Computed values

Crystal	Case	Method	Remark	Result
the gas-phase reaction MoO2Cl → MoO2 + Cl	-	CCSD(T)//PBE0-D3(BJ)	a large T1 diagnostic	Δ_rH(298 K) 440.6 kJ mol⁻¹
gas-phase reaction Zn(NEtMe)2 + HF → ZnF(NEtMe) + HNEtMe	-	r²SCAN-D4//PBE0-D3(BJ)	not checked against measurements	ΔH_rxn at 298 K -54.9 kJ mol⁻¹
the gas-phase oxidative addition CoCp(CO) + H2O → CoHCp(OH)(CO)	-	PW6B95-D3(BJ)//ωB97X-D3(BJ)	the same calculation in ωB97M-V missed its lab check on transition metals' reaction enthalpies	Δ_rH(298 K) 66.2 kJ mol⁻¹
abstraction reaction ScCl3 + SiCl3 → ScCl2 + SiCl4 in the gas phase	-	PBE0-D3(BJ)//ωB97X-D3(BJ)	the same calculation in ωB97M-V missed its lab check on transition metals' reaction enthalpies	Δ_rH(298 K) 51.7 kJ mol⁻¹
the gas-phase abstraction TaI5 + CH3 → TaI4 + CH3I	-	CCSD(T)//ωB97X-D3(BJ)	the same calculation in ωB97M-V missed its lab check on transition metals' reaction enthalpies; strong spin-orbit coupling is left out	Δ_rH(298 K) -50.5 kJ mol⁻¹
the gas-phase silylation Ti(N(CH3)2)3Cp + SiH4 → Ti(N(CH3)2)2(SiH3)Cp + HN(CH3)2	-	PW6B95-D3(BJ)//ωB97X-D3(BJ)	not checked against measurements	Δ_rH(298 K) 50.4 kJ mol⁻¹
gas-phase reaction TaF4(NEtMe) → TaF4(NHMe) + C2H4	-	r²SCAN-D4//PBE0-D3(BJ)	not checked against measurements	ΔH_rxn at 298 K 82.6 kJ mol⁻¹
gas-phase reaction La(NiPr2)3 → La(NHiPr)(NiPr2)2 + propene	-	r²SCAN-D4//PBE0-D3(BJ)	not checked against measurements	ΔH_rxn at 298 K 81.2 kJ mol⁻¹
the gas-phase reaction SnMe4 + HF → SnMe3F + CH4	-	ωB97M(2)//PBE0-D3(BJ)	not checked against measurements	ΔH_rxn at 298 K -101.0 kJ mol⁻¹
gas-phase reaction TiCp2(OiPr)2 → TiCp2H(OiPr) + Me2CO	-	PBE0-D3(BJ)	not checked against measurements	ΔH_rxn at 298 K 123.1 kJ mol⁻¹; reaction entropy at 298 K and 1 bar 204 J/(mol K)
gas-phase reaction P(NHMe)3 → PH(NHMe)2 + HN=CH2	-	ωB97M-V//PBE0-D3(BJ)	not checked against measurements	ΔH_rxn at 298 K 129.6 kJ mol⁻¹; ΔG (298 K, 1 bar) 82 kJ mol⁻¹; ΔG (500 K, 1 bar) 48 kJ mol⁻¹; ΔG (700 K, 1 bar) 15 kJ mol⁻¹
gas-phase reaction Al(N(CH3)2)Br2 → Al(CH3NCH2)Br2 + H	-	r²SCAN-D4//PBE0-D3(BJ)	not checked against measurements	Δ_rH(298 K) 363.8 kJ mol⁻¹
gas-phase reaction IrO3 → IrO2 + O	-	r²SCAN-D4//PBE0-D3(BJ)	not checked against measurements	Δ_rH(298 K) 478.9 kJ mol⁻¹
the gas-phase reaction Al(NEt2)3 + H2O → Al(NEt2)2(OH) + HNEt2	-	ωB97M-V//PBE0-D3(BJ)	not checked against measurements	ΔH_rxn at 298 K -50.2 kJ mol⁻¹; ΔG (298 K, 1 bar) -64 kJ mol⁻¹; ΔG (500 K, 1 bar) -75 kJ mol⁻¹; ΔG (700 K, 1 bar) -86 kJ mol⁻¹
the gas-phase reaction RhCp(chd) + NH3 → Rh(NH2)(chd) + CpH	chd: 1,3-cyclohexadiene	ωB97M(2)//PBE0-D3(BJ)	not checked against measurements	ΔH_rxn at 298 K 222.9 kJ mol⁻¹
gas-phase ligand-exchange reaction HfF4 + TiCl4 → HfClF3 + TiCl3F	-	r²SCAN-D4//ωB97X-D3(BJ)	not checked against measurements	Δ_rH(298 K) -3.5 kJ mol⁻¹
the gas-phase reaction SnH3Ph → SnH2 + C6H6	-	CCSD(T)//PBE0-D3(BJ)	not checked against measurements	ΔH_rxn at 298 K 54.9 kJ mol⁻¹
gas-phase reaction SiF3(NEt2) → SiF3(NHEt) + C2H4	-	PBE0-D3(BJ)	not checked against measurements	ΔH_rxn at 298 K 86.4 kJ mol⁻¹; reaction entropy at 298 K and 1 bar 167 J/(mol K)
gas-phase reaction SiEt4 + NH3 → SiEt3(NH2) + C2H6	-	PBE0-D3(BJ)	-	ΔH_rxn at 298 K -54.4 kJ mol⁻¹; reaction entropy at 298 K and 1 bar 24 J/(mol K)
gas-phase reaction Si(OEt)4 + NH3 → Si(NH2)(OEt)3 + EtOH	-	ωB97M(2)//PBE0-D3(BJ)	not checked against measurements	ΔH_rxn at 298 K 51.3 kJ mol⁻¹
the gas-phase reaction BH2N(CH3)2 → BH2N(CH2)(CH3) + H	-	CCSD(T)//PBE0-D3(BJ)	not checked against measurements	Δ_rH(298 K) 393.8 kJ mol⁻¹
the gas-phase reaction ZrCp2Me2 + HF → ZrCp2MeF + CH4	-	ωB97M(2)//PBE0-D3(BJ)	not checked against measurements	ΔH_rxn at 298 K -215.6 kJ mol⁻¹
vapor-phase abstraction reaction of SiH3N(CH3)2 with hydrogen atoms producing SiH2N(CH3)2 and H2	-	PBE0-D3(BJ)//ωB97X-D3(BJ)	-	Δ_rH(298 K) -63.0 kJ mol⁻¹
the gas-phase abstraction Zn(C2H5)2 + H → Zn(CH3CH)(C2H5) + H2	-	PW6B95-D3(BJ)//ωB97X-D3(BJ)	-	Δ_rH(298 K) -37.5 kJ mol⁻¹
gas-phase ligand-exchange reaction SiH3N(CH3)2 + BH3 → SiH4 + BH2N(CH3)2	-	CCSD(T)//ωB97X-D3(BJ)	not checked against measurements	Δ_rH(298 K) -123.4 kJ mol⁻¹
the gas-phase reaction HfCl3(OMe) → HfHCl3 + HCHO	-	PBE0-D3(BJ)	not checked against measurements	ΔH_rxn at 298 K 295.4 kJ mol⁻¹; reaction entropy at 298 K and 1 bar 152 J/(mol K)
gas-phase reaction Se(NHtBu)2 → Se(NH2)(NHtBu) + Me2C=CH2	-	PBE0-D3(BJ)	not checked against measurements	ΔH_rxn at 298 K 78.5 kJ mol⁻¹; reaction entropy at 298 K and 1 bar 198 J/(mol K)
gas-phase ligand-exchange reaction Rh(CH2CHCH2)3 + AlI3 → Rh(CH2CHCH2)2I + Al(CH2CHCH2)I2	-	r²SCAN-D4//ωB97X-D3(BJ)	not checked against measurements	Δ_rH(298 K) 47.6 kJ mol⁻¹
the gas-phase ligand exchange CoCl2 + BH3 → CoHCl + BH2Cl	-	r²SCAN-D4//ωB97X-D3(BJ)	not checked against measurements	Δ_rH(298 K) 64.3 kJ mol⁻¹
the gas-phase reaction Cu(hfac)2 + NH3 → Cu(NH2)(hfac) + Hhfac	hfac: hexafluoroacetylacetonato	ωB97M(2)//PBE0-D3(BJ)	not checked against measurements	ΔH_rxn at 298 K 103.1 kJ mol⁻¹
gas-phase reaction SiMe3(iBu) → SiHMe3 + Me2C=CH2	-	ωB97M-V//PBE0-D3(BJ)	not checked against measurements	ΔH_rxn at 298 K 107.2 kJ mol⁻¹; ΔG (298 K, 1 bar) 59 kJ mol⁻¹; ΔG (500 K, 1 bar) 25 kJ mol⁻¹; ΔG (700 K, 1 bar) -10 kJ mol⁻¹
gas-phase reaction SeH(nPr) → Se + C3H8	-	ωB97M-V//PBE0-D3(BJ)	not checked against measurements	ΔH_rxn at 298 K 147.8 kJ mol⁻¹; ΔG (298 K, 1 bar) 115 kJ mol⁻¹; ΔG (500 K, 1 bar) 93 kJ mol⁻¹; ΔG (700 K, 1 bar) 71 kJ mol⁻¹